{"formula": "non-defective Ga-O bond near the SiO₂-on-GaN interface (polar faces)", "case": "0.0 Å into the GaN from interface 1, the Ga face, (0001), of GaN against SiO2, total charge 0, reaction: Ga-O + H2O → Ga-OH + H-O", "xc": "DFT (r2SCAN)", "remark": "one path at one site in one model; the end is hardly a minimum; not checked against measurements", "EFS − E(site⁰) − E(H₂O, gas) [eV]": -1.36}
{"formula": "gas-phase HI activation by RuCl₂(CO)₂ through oxidative addition to yield RuHCl₂I(CO)₂", "xc": "transition-state theory with Eckart tunneling on PBE0-D3(BJ)//ωB97X-D3(BJ)", "remark": "the same calculation in ωB97M-V missed its lab check on rates; one step's saddle wasn't found in DFT; may be far slower at low pressure", "log₁₀ of the second-order rate constant (cm³ molecule⁻¹ s⁻¹) in the infinite-pressure limit at 100 °C": -22.8, "log₁₀ of the second-order rate constant (cm³ molecule⁻¹ s⁻¹) in the infinite-pressure limit at 200 °C": -20.7, "log₁₀ of the second-order rate constant (cm³ molecule⁻¹ s⁻¹) in the infinite-pressure limit at 300 °C": -19.3, "log₁₀ of the second-order rate constant (cm³ molecule⁻¹ s⁻¹) in the infinite-pressure limit at 400 °C": -18.3}
{"formula": "amorphous oxide of Ga and Zn in the atomic ratio 1:2", "case": "Ga atom (bonded to 5 O; to 4 O without the defect; 3.19 Å from the defect) at an O vacancy (charge 0; the missing O was bonded to 1 Ga and 3 Zn; nearest metals Zn at 1.4 Å, Zn at 1.8 Å, Zn at 1.8 Å, Ga at 3.2 Å and Zn at 3.2 Å)", "xc": "LAK on r2SCAN geometries", "remark": "such values missed their lab check; a learned potential made the glass; includes a lasting rearrangement of the glass", "nuclear quadrupole coupling constant C_Q of ⁷¹Ga [MHz]": 25.9}
{"formula": "aqueous conversion of [Ce(C6H5O3)(H2O)6]²⁺ (dodecahedral, doublet, ligand bound by 1 carbonyl O and 1 phenolic O) to [Ce(C6H5O3)(H2O)7]²⁺ (capped square antiprismatic, doublet, ligand bound by 1 carbonyl O and 1 phenolic O)", "case": "balanced by liquid water; ligand, in any protonation state: maltolate", "xc": "ωB97M-V/SMD//B3LYP-D4 with 12 explicit outer waters and a learned potential's vibrations", "remark": "not checked against measurements; unsure by about 10 kJ/mol", "ΔG° at 25 °C [kJ mol⁻¹]": 6.0}
{"formula": "wurtzite AlN", "case": "complex of Ca at the Al position and Ca at the Al position, charge +1, spin 3/2, about C1 symmetry, nucleus: Ca with 5 N at 2.17 to 2.89 Å, part of the defect, 2.22 Å from the atom with the most spin", "xc": "hybrid DFT (HSE06)", "remark": "the ground state is unsure; the isotropic part lacks core polarization", "a_iso for calcium-43 [MHz]": -11.5, "anisotropic ⁴³Ca hyperfine constant b (A∥ = a + 2b) [MHz]": -2.39}
{"formula": "Pca2₁ ZrO₂ with an uncompensated oxygen-vacancy concentration of 3.12% of the O sublattice", "case": "in-plane lattice fixed to that of the (001)-oriented polar phase under 0% biaxial strain, own lowest-energy orientation, Zr₃₂O₆₂ supercell", "xc": "r2SCAN+rVV10", "CN_eff(Zr)": 6.5, "average bond distance of Zr to its bonded neighbors [Å]": 2.144, "CN_eff(O)": 3.4, "average bond distance of O to its bonded neighbors [Å]": 2.143}
{"formula": "isolated slab with 6 metal-atom layers built from bulk P21/c ZrO₂ in the (1̄11) orientation", "case": "bare, Ti_Zr doping, 1 per 44 Å² cell, dopants in the first subsurface cation layer", "xc": "r2SCAN+rVV10", "remark": "not checked against measurements", "mean change on doping in the bond vectors of cation layer 1, counted from the face near the dopants [Å]": 0.06, "mean change on doping in the bond vectors of cation layer 2, counted from the face near the dopants [Å]": 0.10, "mean change on doping in the bond vectors of cation layer 3, counted from the face near the dopants [Å]": 0.03, "mean change on doping in the bond vectors of cation layer 4, counted from the face near the dopants [Å]": 0.01, "mean change on doping in the bond vectors of cation layer 5, counted from the face near the dopants [Å]": 0.00, "mean change on doping in the bond vectors of cation layer 6, counted from the face near the dopants [Å]": 0.00}
{"formula": "H–Si bond scission in adsorbed SiH to give adatoms on fluorine-precovered Ru(0001) (11.8 F atoms/nm²)", "case": "surface cell area 1.02 nm²", "xc": "optB88-vdW//rev-vdW-DF2", "remark": "not checked against measurements; an adsorbed state may be short-lived", "reaction energy for separately adsorbed reactants and products [eV]": 0.17}
{"formula": "In-Ga-Zn oxide (amorphous, 1:4:1 metal atomic ratio)", "case": "In atom (with a share of the trapped electrons; neighbours O at 2.07, 2.18, 2.34 and 2.47 Å; nearest metal Ga at 2.64 Å; 1.81 Å from the defect) at an O vacancy (charge 0; the missing O was bonded to 1 In, 1 Ga and 1 Zn; nearest metals Ga at 1.5 Å, In at 1.8 Å, Zn at 2.5 Å, Ga at 3.3 Å and Ga at 3.5 Å)", "xc": "DFT (r2SCAN)", "remark": "not checked against measurements; a learned potential made the glass; with the core hole its sign may differ", "In 1s BE shift (initial state only) vs. mean In BE of the defect-free film [eV]": -0.02, "In 1s binding energy shift in the initial-state approximation, relative to the same atom without the defect [eV]": 0.06}
{"formula": "the reaction HCHO* → CH2* + O* on Ir(100)", "xc": "RPBE//rev-vdW-DF2", "remark": "not checked against measurements", "reaction energy for separately adsorbed reactants and products [eV]": -0.31}
{"formula": "amorphous In-Ga-Zn oxide (In:Ga:Zn = 2:3:1)", "case": "O atom (bonded to 2 In and 2 Ga; 3.12 Å from the defect) at an O vacancy holding one H (charge +1; as H on metal; the missing O was bonded to 2 Ga and 1 Zn; nearest metals Ga at 1.7 Å, Ga at 1.7 Å, Zn at 2.6 Å, Ga at 3.5 Å and Zn at 3.5 Å)", "xc": "HSE06 on r2SCAN geometries", "remark": "such values missed their lab check; a learned potential made the glass; includes a lasting rearrangement of the glass", "¹⁷O NMR quadrupolar coupling parameter C_Q [MHz]": 3.25}
{"formula": "a-SiOₓ (x = 1.75, Si₄₀O₇₀ model)", "case": "reaction Si-O + H2 → Si-H + H-O of one molecule with one Si-O bond, for a representative 1.63 Å Si–O bond, attacked Si coordinated by 3 O and 1 Si, leaving O by 2 Si, Si–O–Si angle 144°", "xc": "rev-vdW-DF2 on r2SCAN+rVV10 geometries", "remark": "the same calculation in r2SCAN+rVV10 missed its lab check on reaction energies; the glass is a bond-switching model", "E(product) − E(empty glass) − E(free molecule) [eV]": 1.58}
{"formula": "Ni", "sg": "Fm3̄m", "case": "free-standing (100) slab, 2.94 nm thick,, thickness of 17 atomic planes", "xc": "r2SCAN on rescaled PBEsol geometries", "electronic density of states at the Fermi energy, N(EF) [states/(eV atom)]": 1.21}
{"formula": "clean (110) surface of molybdenum", "case": "intact adsorbed BH3, adsorbate coverage of 0.89 per nm²", "xc": "r2SCAN on r2SCAN+rVV10 geometries", "work function after adsorption [eV]": 4.56}
{"formula": "low-cristobalite SiO₂(101) (single-silanol coverage: 4.9 nm⁻²)", "case": "band of the O-H stretch of weakly hydrogen-bonded OH bonded to Si (the higher in wavenumber of 2 such; 2 modes per cell) at the reacting site before the step O-SiMe3* + BCl3 → O-BCl2* + SiMe3Cl (earlier: SiMe3(NMe2) binds at O-H and loses NMe2 as HNMe2), cell area 1.6 nm²", "xc": "rev-vdW-DF2", "⟨d⟩ of the stretching bonds [Å]": 0.977}
{"formula": "reaction SiH3CH3* → CH3* + SiH3* on Si-terminated CoSi2(111) precovered with 3.4 acac per nm²", "case": "1.49 nm² cell, acac: acetylacetonate", "xc": "harmonic transition-state theory on optB88-vdW//rev-vdW-DF2", "remark": "the same calculation in rev-vdW-DF2 missed its lab check on clean surfaces' barriers; the layer has a lower arrangement that the search missed; the surface itself rearranges; the layer rearranges into a higher form than its reference, and a lower one may exist; the barrier may be too low, as DFT didn't follow the whole path", "log10 of the reactive sticking coefficient at 300 °C, neglecting site blocking by the layer": -20.1}
{"formula": "a 2-atom Rh cluster on bare Si(100), with buckled dimers (p(2×2))", "case": "lowest form found, including any reaction with the surface", "xc": "DFT-PBEsol", "remark": "the same calculation in r2SCAN+rVV10 missed its lab check; an atom lies within the surface; the lowest form lies wholly beneath the top layer; it reacts with the surface, and a lower structure may well be missing", "−E_form per atom of the adsorbed cluster, relative to isolated adatoms (positive = stable) [eV]": 0.40, "ΔE per atom relative to bulk metal [eV]": -0.34}
{"formula": "amorphous form of Ga₂O₃", "case": "O atom (bonded to 3 Ga; 2.59 Å from the defect) at interstitial H (charge +1; as a hydroxyl; nearest metals Ga at 2.5 Å, Ga at 2.5 Å, Ga at 2.7 Å, Ga at 2.9 Å and Ga at 3.1 Å)", "xc": "LAK on r2SCAN geometries", "remark": "such values missed their lab check; a learned potential made the glass", "¹⁷O NMR quadrupolar coupling parameter C_Q [MHz]": 4.94}
{"formula": "4H-SiC", "sg": "P63mc", "case": "B on C's site next to P on C's site, 4H polytype, charge +1, spin 1/2, on the quasi-cubic site of C and the quasi-cubic site of C, about C1 symmetry, nucleus: Si with 2 C at 1.84 to 1.85 Å, 1 B at 1.93 Å and 1 P at 2.17 Å, 1.93 Å from the atom with the most spin", "xc": "PBEsol on HSE06 geometries", "Voronoi spin population of the atom [electrons]": 0.036}
{"formula": "hexagonal La2O3", "sg": "P-3m1", "case": "Hf on La's site next to N on O's site, charge +3, at a 4-fold site of O, C1 symmetry, local vibrational mode: the only one found about its light atoms, mainly a stretch of O-N", "xc": "HSE06 at r2SCAN's lattice", "remark": "its lab check passed, but had no case like this", "harmonic vibrational wavenumber [1/cm]": 1138}
{"formula": "hydroxylated α-Al₂O₃(0001) surface with 15.3 bridging OH groups per nm²", "case": "C atom (in a molecule with no bond to the surface; bonded to H, 2 C and Ru; C-C 1.43 to 1.52 Å, C-Ru 2.16 Å; one of 4 alike) of intact adsorbed (benzene)(1,3-cyclohexadiene)ruthenium, adsorbate coverage of 0.73 per nm²", "xc": "PBEsol ΔSCF on r2SCAN+rVV10 geometries", "remark": "its lab check passed, but had no case like this", "C 1s binding energy (referenced to the vacuum level of the adsorbate-free surface, calibrated to one measured line) [eV]": 288.50}
{"formula": "clean Au(100) surface after uptake of 17.8 F atoms/nm²", "case": "removal of one surface atom as AuF3(g), 1.34 nm² surface cell", "xc": "r2SCAN+rVV10", "remark": "not checked against measurements; a rebuilt layer, which a real surface needn't reach; an upper bound", "E_rem, lowest value among the sites found, any ligands sourced from the surface [eV]": 2.78}
{"formula": "C", "sg": "Fd-3m", "case": "Mg on C's site next to Sn on C's site, in its lowest form at each charge", "xc": "hybrid DFT (HSE06)", "lowest principal elastic dipole moment at charge +1 and EF = Ev (positive sign: defect expands the lattice) [eV]": 34.6, "intermediate principal value of the elastic dipole tensor (positive = expansive) for charge state +1, Fermi level at the VBM [eV]": 76.1, "most positive principal value of the elastic dipole tensor for charge state +1, Fermi level pinned at the VBM (positive for an expansive defect) [eV]": 83.6}
{"formula": "TaB₂", "sg": "P6/mmm", "case": "carbon trapped by the tantalum vacancy, C coordination: 3 B, host B off-site", "xc": "DFT (r2SCAN)", "remark": "the real crystal is probably full of vacancies, unlike this ideal one", "minimum C-B distance [Å]": 1.46, "off-center displacement of C from the vacancy at the nearest ideal Ta site [Å]": 1.25, "off-centre distance of C from the nearest B vacancy site [Å]": 2.1}